RPBE gives trigonal Ga3PAs2 (space group P3m1, #156) (sheared by +1.5% between the [0001] and [1-100] axes) an orientationally averaged effective hole mass (harmonic average) of 0.111 m_0.